DFT results

orthorhombic Gd-Mn-Fe compound Gd2MnFe2 in Immm was studied in LDA+U, where its net magnetic moment equals 2.66 μB/atom.
CrPt in P4/mmm was studied in PBEsol+SOC (remark: not the ground state; doubtful), where its net magnetic moment equals 0.43 μB/atom.